Calculated properties

According to r2SCAN, monoclinic H2 K1 O3 P1 Te1 (space group Cm, #8) (uniaxially strained by -1.2% along [010]) (remark: doubtful) has an orientationally averaged effective hole mass (harmonic average) of 1.867 mₑ.

According to BLYP, trigonal B2 N1 P1 (space group P3m1, #156) has an orientationally averaged effective hole mass (harmonic average) of 0.362 mₑ.

According to PBEsol, tetragonal Hf1 O6 Sn1 Sr2 (space group P4/mmm, #123) (remark: doubtful) has an orientationally averaged effective hole mass (harmonic average) of 1.287 mₑ.

According to LDA, trigonal Mo1 Se6 Te2 W3 (space group P3m1, #156) has an orientationally averaged effective hole mass (harmonic average) of 0.869 mₑ.

According to LDA (VWN), a sheet of Mo1 S1 Te1 (+1% uniaxial strain along the shortest lattice vector) has an orientationally averaged effective hole mass (harmonic average) of 4.490 mₑ.

According to optB88-vdW, orthorhombic Ge1 Sc2 Se2 Te2 (space group Imm2, #44) (remark: doubtful) has an orientationally averaged effective hole mass (harmonic average) of 0.531 mₑ.

At the PBEsol level, rhombohedral ordered Ge0.5Sn2.5N4 (space group R-3m, #166) shows an orientationally averaged effective hole mass (harmonic average) of 0.790 mₑ.

At the PBE level, LuBiSc2O6 (space group P4/mmm) (on the lattice of LuBiAl2O6) (remark: doubtful) shows an orientationally averaged effective hole mass (harmonic average) of 0.779 mₑ.